* Al [Fm-3m], (331) surface, unreconstructed, vicinal to (111): LDA on rescaled PBEsol geometries (remark: not checked against measurements) surface energy 1.1 J/m²; vs measured: Al (Fm-3m): mean surface energy = 1.12 J/m²
* free-standing (101) slab of tetragonal (P42/nmc) Hf₀.₅Zr₀.₅O₂ with 6 cation layers, indexed on a 3.6 × 3.6 × 5.2 Å cell, Hf and Zr in alternate planes, bare, doped with 2 Gd for Hf and 1 O vacancy per 45 Å² cell, dopants in the outermost cation layer: one-shot HSE06 on r2SCAN+rVV10 orbitals and geometries (remark: not checked against measurements; the doped film is only metastable) solution energy (taking up bixbyite Gd2O3 and giving off monoclinic HfO2) -0.956 eV per Gd